{"formula": "HfVO₄", "sg": "F222, #22", "xc": "TPSS", "remark": "doubtful: the cells may be in different spin or electronic states, so their differences needn't come from the stated change", "average DOS within approximately ±0.4 eV of the Fermi level [states/eV per atom]": 0.379, "spin polarization near the Fermi level [%]": 95.13, "highest spin magnetic moment among all atomic sites [Bohr magnetons]": 1.004}
{"formula": "LuFe₂", "sg": "Fd3̄m, #227", "case": "zinc at the iron position, 1 in every 16 substituted", "xc": "PBE", "average DOS within approximately ±0.4 eV of the Fermi level [states/eV per atom]": 0.873, "spin polarization near the Fermi level [%]": -19.29, "highest spin magnetic moment among all atomic sites [Bohr magnetons]": 1.968}
{"formula": "Si4GeC3", "sg": "P3m1", "xc": "r2SCAN", "average DOS within approximately ±0.4 eV of the Fermi level [states/eV per atom]": 0.189}
{"formula": "Ni6GaSi", "sg": "P4/mmm", "xc": "PBE", "remark": "doubtful", "average DOS within approximately ±0.4 eV of the Fermi level [states/eV per atom]": 0.723, "spin polarization near the Fermi level [%]": -20.26}
{"formula": "Cu₇AgCd₄", "sg": "Amm2, #38", "xc": "r2SCAN", "average DOS within approximately ±0.4 eV of the Fermi level [states/eV per atom]": 0.338}
{"formula": "Ti3AlO6", "sg": "R3", "xc": "RPBE", "average DOS within approximately ±0.4 eV of the Fermi level [states/eV per atom]": 0.568}
{"formula": "TiIrO₄", "sg": "Pmmm, #47", "case": "neutral iridium vacancy (site 2 of 2), 24 atoms/cell", "xc": "PBE", "average DOS within approximately ±0.4 eV of the Fermi level [states/eV per atom]": 0.437}
{"formula": "VGe3", "sg": "Pm-3n", "case": "neutral Ge vacancy, 32-atom cell", "xc": "LDA", "average DOS within approximately ±0.4 eV of the Fermi level [states/eV per atom]": 0.694, "spin polarization near the Fermi level [%]": 1.52, "net spin magnetisation per cell [Bohr magnetons]": 11.96, "highest spin magnetic moment among all atomic sites [Bohr magnetons]": 1.756}
{"formula": "HfZr3TiN5", "sg": "R3m", "case": "neutral N vacancy (site 1 of 5), 40-atom cell", "xc": "PBEsol", "average DOS within approximately ±0.4 eV of the Fermi level [states/eV per atom]": 0.327}
{"formula": "ThCu₂Si₂", "sg": "I4/mmm, #139", "case": "strontium at the thorium position, 1 in every 5 substituted", "xc": "PBEsol", "average DOS within approximately ±0.4 eV of the Fermi level [states/eV per atom]": 0.268}
{"formula": "MgAu", "sg": "R-3m", "xc": "PBE", "average DOS within approximately ±0.4 eV of the Fermi level [states/eV per atom]": 0.278}
{"formula": "gamma TiAl", "xc": "r2SCAN", "average DOS within approximately ±0.4 eV of the Fermi level [states/eV per atom]": 0.796, "direction-averaged Drude plasma frequency [eV]": 5.011, "ω_p (basal plane) [eV]": 5.198, "free-carrier plasma energy in the c direction [eV]": 4.613, "mean ρ_0 × λ over crystal directions [10⁻¹⁶ Ω m²]": 9.117, "in-plane ρ_0 × λ (⊥ c) [10⁻¹⁶ Ω m²]": 8.480}
{"formula": "LiSc₂Pt", "sg": "Fm3̄m, #225", "case": "yttrium at the scandium position, 1 in every 16 substituted", "xc": "SCAN", "average DOS within approximately ±0.4 eV of the Fermi level [states/eV per atom]": 0.618}
{"formula": "ZrPtSe₄", "sg": "P3̄m1, #164", "xc": "GFN1-xTB (tight binding)", "remark": "doubtful: it relaxed to a cell whose proportions differ from the given one's by over 8%", "average DOS within approximately ±0.4 eV of the Fermi level [states/eV per atom]": 0.535}
{"formula": "Mo₂CoAl", "sg": "F4̄3m, #216", "xc": "PBEsol", "average DOS within approximately ±0.4 eV of the Fermi level [states/eV per atom]": 0.885}
{"formula": "ZrCo₂", "sg": "Fd3̄m, #227", "case": "neutral antisite cobalt on the zirconium sublattice, 24 atoms/cell", "xc": "r2SCAN", "average DOS within approximately ±0.4 eV of the Fermi level [states/eV per atom]": 0.944, "spin polarization near the Fermi level [%]": -32.72, "net spin magnetisation per cell [Bohr magnetons]": 19.16, "highest spin magnetic moment among all atomic sites [Bohr magnetons]": 1.750}
{"formula": "RuIr", "sg": "R-3m", "xc": "r2SCAN", "average DOS within approximately ±0.4 eV of the Fermi level [states/eV per atom]": 0.935}
{"formula": "Cd₃MgSe₄", "sg": "R3̄m, #166", "case": "neutral selenium vacancy (next to 6 Cd), 32 atoms/cell", "xc": "optB86b-vdW", "average DOS within approximately ±0.4 eV of the Fermi level [states/eV per atom]": 0.123}
{"formula": "TaW₃Se₄Te₄", "sg": "P3m1, #156", "case": "neutral antisite tellurium on the selenium sublattice (site 1 of 4), 36 atoms/cell", "xc": "r2SCAN+rVV10", "average DOS within approximately ±0.4 eV of the Fermi level [states/eV per atom]": 0.212}
{"formula": "HfTi₄Se₁₀", "sg": "P3̄m1, #164", "case": "antimony at the selenium position (site 4 of 5), 10% Sb-doped", "xc": "rev-vdW-DF2", "average DOS within approximately ±0.4 eV of the Fermi level [states/eV per atom]": 0.343}
{"formula": "Ni₂TlS₂", "sg": "I4/mmm, #139", "case": "chlorine at the sulfur position, 1 in every 10 substituted", "xc": "PBEsol", "average DOS within approximately ±0.4 eV of the Fermi level [states/eV per atom]": 0.663}
{"formula": "MgSi₂", "sg": "R3̄m, #166", "case": "neutral magnesium vacancy, 48 atoms/cell", "xc": "PBEsol", "remark": "doubtful", "average DOS within approximately ±0.4 eV of the Fermi level [states/eV per atom]": 0.247}
{"formula": "LiAg₂", "sg": "P2/m, #10", "case": "neutral silver vacancy (next to 10 Ag and 2 Li), 24 atoms/cell", "xc": "BLYP", "average DOS within approximately ±0.4 eV of the Fermi level [states/eV per atom]": 0.271}
{"formula": "Zr₄CdSnC₂", "sg": "P6̄m2, #187", "xc": "PBEsol", "average DOS within approximately ±0.4 eV of the Fermi level [states/eV per atom]": 0.473}
{"formula": "Sc₈Al₇Au", "sg": "Fd3̄m, #227", "case": "widely separated impurity pair", "xc": "r2SCAN+SOC", "average DOS within approximately ±0.4 eV of the Fermi level [states/eV per atom]": 0.588}
{"formula": "Si₂CGe", "sg": "P4̄m2, #115", "case": "neutral antisite germanium on the silicon sublattice, -1% biaxial strain in the (001) plane of the ordered structure, 32-atom supercell", "xc": "PBE", "average DOS within approximately ±0.4 eV of the Fermi level [states/eV per atom]": 0.192}
{"formula": "HfZr₃CN₃", "sg": "Amm2, #38", "xc": "optB88-vdW", "average DOS within approximately ±0.4 eV of the Fermi level [states/eV per atom]": 0.278, "excess enthalpy over a mechanical mixture of Cmmm HfZr₃N₄ and Cmmm HfZr₃C₄ [meV per atom]": -35.82}
{"formula": "Ta₃Nb₃Sn₂", "sg": "Pmm2, #25", "case": "zirconium at the tantalum position (site 2 of 2), 8.33% Zr-doped", "xc": "PBEsol", "remark": "doubtful", "average DOS within approximately ±0.4 eV of the Fermi level [states/eV per atom]": 0.995}
{"formula": "TaNb₃Se₈", "sg": "P3m1, #156", "xc": "GFN1-xTB (tight binding)", "average DOS within approximately ±0.4 eV of the Fermi level [states/eV per atom]": 0.983}
{"formula": "B1 HfN", "case": "neutral nitrogen vacancy, 32 atoms/cell", "xc": "PBEsol", "average DOS within approximately ±0.4 eV of the Fermi level [states/eV per atom]": 0.327}
{"formula": "In₆N₅P", "sg": "P3m1, #156", "xc": "PBEsol", "average DOS within approximately ±0.4 eV of the Fermi level [states/eV per atom]": 0.069}
{"formula": "NbW₃S₄Se₄", "sg": "P3m1, #156", "case": "neutral tungsten vacancy (site 3 of 3), 36 atoms/cell", "xc": "GFN1-xTB (tight binding)", "average DOS within approximately ±0.4 eV of the Fermi level [states/eV per atom]": 0.507}